Simulation summary

According to PBEsol+DMFT at 600 K, paramagnetic, Nb3 O10 Sr4 (space group I4/mmm) has a m*/m_DFT from DMFT of 1.26, a Sommerfeld constant per formula unit calculated within DMFT of 15.3 mJ/(mol K²), a maximum DMFT instantaneous local moment √⟨m_z²⟩ of 1.50 μB, a largest persistent on-site moment along one axis in the paramagnetic DMFT solution of 0.26 μB and a band gap of the paramagnetic state from DMFT of 0.0 eV. At the PBEsol+DMFT at 600 K, paramagnetic level, Mo1 N2 Ti1 (space group Pnma) shows a m*/m_DFT from DMFT of 1.14, a Sommerfeld constant per formula unit calculated within DMFT of 4.1 mJ/(mol K²), an equal-time local moment from DMFT of 1.672 μB, a local magnetic moment at long times in dynamical mean-field theory of 0.09 μB and a band gap of the paramagnetic state from DMFT of 0.0 eV.